First-principles data

[r2SCAN] NbMnSi in P-62m: ratio of absorption cross-section to particle volume for a small sphere suspended in water at wavelengths of 400 to 700 nm = 13 μm²/μm³, ratio of absorption cross-section to particle volume for a small sphere suspended in water at wavelengths of 700 to 1350 nm = 4.8 μm²/μm³
[r2SCAN] Ni2ZrSi in P63/mmc: interband contribution to ε_2 at 3 eV = 17, interband contribution to ε_2 at 5 eV = 9.4
[r2SCAN] SrPtAg in P2_1/c: worst-axis ρ_0λ = 50.1 ×10⁻¹⁶ Ω m²
[r2SCAN] ordered Cu2Sn0.5Ge0.5 in Cmcm: CIELAB lightness = 87, a* = 1, CIELAB b* (+ yellow, − blue) = 6, C* = 6
[r2SCAN] La3Pd7Ge2 in I4/mmm: reflectance at 450 nm = 48 %, reflectance at 550 nm = 48 %, reflectance at 633 nm = 50 %, reflectance at 650 nm = 50 %
[r2SCAN] Ba3PtO6 in C2/m: net magnetization = 0.20 Bohr magnetons per atom
[r²SCAN+rVV10] (C2H6OS)(CH2Cl2) in P-1: compression modulus = 10 GPa
[r²SCAN+rVV10] Nd2(C2O4)3·6H2O in P-1: number of electrons in occupied 2p states per O atom = 4.8, occupied O 2p band center relative to the valence band maximum = -3.52 eV
[HSE06] Y2PtSi2 in C2/m: theoretical bandgap = 0.00 eV
[r2SCAN] ZnAl2Se4 in I-42m: formation enthalpy = -0.98 eV/atom
[r²SCAN+rVV10] LaY2Bi3 in Immm: formation enthalpy = -1.18 eV/atom
[r2SCAN] Ca2YCu in P4mm: N(E_F) = 0.66 per eV per atom
[r²SCAN+rVV10] ordered Sn3AsTe0.5Se1.5 in C2/m: real permittivity ε′ at 633 nm = -6.9, imaginary permittivity ε″ at 633 nm = 58
[r2SCAN] Ba2Pt3AuSn4 in P-4m2: worst-axis ρ_0λ = 37.6 ×10⁻¹⁶ Ω m²
[r2SCAN] CaB12H12 in C2/c: mean Ca Bader volume = 13.4 Å³, mean B Bader volume = 6.6 Å³, mean H Bader volume = 10.4 Å³
[r²SCAN+rVV10 shifted to the HSE06 gap] Cs3Ca2PaTe6 in C2/m: long-wavelength limit of the optical refractive index n_∞ = 2.34, optical permittivity ε_opt = 5.49, RI at 589 nm = 2.60, zero-frequency electronic birefringence Δn(0) = 0.062, birefringence at 589 nm = 0.131, direct absorption onset at α = 1 μm⁻¹ = 2.47 eV
[r2SCAN] Ba3YNb2O9 in P-3m1: mean Ba Bader volume = 22.5 Å³, mean Y Bader volume = 11.8 Å³, mean Nb Bader volume = 9.4 Å³, mean O Bader volume = 13.6 Å³
[HSE06] Rb2Tl2PtO6 in C2/m: theoretical min. direct gap = 2.61 eV, theoretical energy gap including spin-orbit interaction = 2.29 eV, theoretical direct band gap with SOC = 2.56 eV
[r2SCAN] IrZnSn in P4/nmm, Ir-193 Mossbauer data: Ir Mössbauer shift δ (w.r.t. Ir metal) = -0.94 mm/s
[r²SCAN+rVV10] AlO(OH) in Cmc2_1: m_h* along a = 0.58 m_0, hole eff. mass (c direction) = 1.4 m_0
[HSE06] RbUTiO5 in C2/c: theoretical min. direct gap = 3.82 eV
[r2SCAN] NbBO4 in I-4: magnitude of C_Q(B) = 0.0073 MHz, highest NQR transition frequency for B = 0.0037 MHz, oxygen electric field gradient (V_zz) = 7.01 ×10²¹ V/m², (V_xx − V_yy)/V_zz at the O site = 0.06, magnitude of C_Q(O) = 4.34 MHz, highest NQR transition frequency for O = 1.30 MHz
[r2SCAN] Ba3AlO4F in Pnma: hydrostatic pressure coefficient of the energy gap = 40.4 meV/GPa, theoretical band-gap deformation potential dE_g/d ln V = -3.21 eV, theoretical change in the smallest direct energy gap per unit volumetric strain = -2.76 eV, hydrostatic bulk modulus = 79.7 GPa
[r²SCAN+rVV10] KGdGeS4 in P2_1: valence-band separation E_v1 − E_v2 within the VBM spin channel = 0.10 eV
[r²SCAN+rVV10] CsAuSeS2 in C2/c: average electron effective mass = 0.60 m_0
[r2SCAN] NaHoS2 in R-3m: E(VB) − E(VB−1) = 0.00 eV
[r2SCAN] ScV6Sn6 in P6/mmm: Sc 3d PDOS at E_F (states/eV/Sc atom) = 0.25, V 3d PDOS at E_F (states/eV/V atom) = 0.48, Sn 5s PDOS at E_F (states/eV/Sn atom) = 0.011, Sn 5p PDOS at E_F (states/eV/Sn atom) = 0.098
[r2SCAN] CrMn2B4 in Immm: ratio of absorption cross-section to particle volume for a small sphere suspended in water at wavelengths of 400 to 700 nm = 14 μm²/μm³, ratio of absorption cross-section to particle volume for a small sphere suspended in water at wavelengths of 700 to 1350 nm = 4.9 μm²/μm³
[r2SCAN] Ca2Cu(Te2O4F2)(TeO3)2 in P-1: electron effective mass at 14° from the a axis = 44 m_0
[r2SCAN] SrGa2Sb2O7 in R32: number of electrons in occupied 5p states per Sb atom = 1.6, occupied Sb 5p band center relative to the valence band maximum = -3.02 eV, number of electrons in occupied 2p states per O atom = 5.0, occupied O 2p band center relative to the valence band maximum = -2.46 eV
[r²SCAN+rVV10] C15H12N2O in P2_1: mean C Bader volume = 10.3 Å³, mean H Bader volume = 6.4 Å³, mean O Bader volume = 18.4 Å³, mean N Bader volume = 13.3 Å³
[r2SCAN] UNpMnFe in F-43m: net magnetization = 0.00 Bohr magnetons per atom